DFT results

| Formula | Space group | System | Method | Remark | Surface energy [J/m2] |
|---|---|---|---|---|---|
| cubic V$_{6}$IrSi(321) surface | Pm$\bar{3}$ | - | r2SCAN meta-GGA | - | 3.01 |
| orthorhombic chromium niobate (CrNbO$_{4}$) | Pbcn | (110) slab | r²SCAN+U | - | 1.41 |
| monoclinic Bi$_{2}$MnTiO$_{6}$(11$\bar{2}$) surface | Pc | - | r²SCAN+U | - | 0.89 |
| Hf3TaBe4Ge4 | P-3m1 | (01-13) surface | r2SCAN meta-GGA | - | 1.62 |
| Zn3CrN4 | Pmn21 | (230) surface, no spin | r2SCAN meta-GGA | - | 1.13 |
| rhombohedral Cd$_{6}$InSb$_{4}$I$_{3}$(10$\bar{1}$1) surface | R3 | - | r²SCAN+rVV10 | - | 0.37 |
| tetragonal La$_{3}$RuN$_{4}$F(110) surface | I4/mcm | - | r²SCAN+rVV10 | - | 1.28 |
| tetragonal Sc$_{4}$AsSe$_{3}$(001) surface | I4/mmm | - | r2SCAN meta-GGA | - | 0.56 |
| ErZrRu2 | Fm-3m | (331) surface | r²SCAN+U | - | 2.22 |
| tetragonal SrSmNiO$_{4}$(211) surface | I4mm | - | r2SCAN meta-GGA | - | 1.33 |
| LiSrSb | Pnma | (102) surface | r²SCAN+rVV10 | - | 0.76 |
| trigonal Mo$_{5}$Ru(10$\bar{1}$2) surface | P$\bar{3}$m1 | - | r²SCAN+rVV10 | - | 3.11 |
| orthorhombic LuYCo$_{4}$(101) surface | Immm | - | r2SCAN meta-GGA | - | 1.88 |
| tetragonal Sc$_{3}$Ru$_{4}$Sn(101) surface | P4/mmm | - | r2SCAN meta-GGA | - | 2.07 |
| triclinic Rb$_{3}$As$_{4}$OBr$_{2}$Cl$_{4}$F$_{7}$(010) surface | P1 | - | r2SCAN meta-GGA | - | 0.08 |
| orthorhombic iron(III) niobate (FeNbO$_{4}$) | Pmmn | (010) slab | r²SCAN+U | - | 0.68 |
| Lu5In5Te8Se2 | R-3m | (0001) surface | r2SCAN meta-GGA | may be polar | 0.51 |
| Os8Al4Ge3Si6 | C2/c | (10-1) surface | r2SCAN meta-GGA | perhaps lowered by a distortion | 2.36 |
| tetragonal In$_{4}$Se$_{5}$(321) surface | I4/m | - | r2SCAN meta-GGA | - | 0.29 |
| (1 0 3)-oriented DyCo2B2 surface | I4/mmm, tetragonal | spin polarization neglected | r2SCAN meta-GGA | - | 2.25 |
| orthorhombic Cd$_{3}$O$_{2}$Se(131) surface | Cmcm | - | r²SCAN+rVV10 | perhaps lowered by a distortion | 0.50 |
| trigonal Mo$_{2}$CCl$_{2}$(0001) surface | P$\bar{3}$m1 | - | r²SCAN+rVV10 | - | 0.16 |
| orthorhombic aluminum nitride (AlN) | Pmn2$_{1}$ | (010) slab | r2SCAN meta-GGA | - | 2.13 |
| orthorhombic BaTe$_{2}$O$_{6}$(130) surface | Cmcm | - | r²SCAN+rVV10 | - | 0.96 |